Computed values

crystal  symmetry  system  method  remark  ⁹¹Zr isotropic hyperfine coupling constant [MHz]
monoclinic ZrO2  P21/c  N on O's site next to Ti on Zr's site, charge 0, spin 1/2, on the O site with 3 Zr at a mean 2.09 Å, about C1 symmetry, nucleus: Zr with 6 O at 2.03 to 2.28 Å and 1 N at 2.24 Å, 2.24 Å from the atom with the most spin  PBEsol on HSE06 geometries  hardly checked against measurements for such a metal; this charge is never the stable one; the isotropic part is numerically unsure by about 3 MHz; the isotropic part lacks core polarization  6.34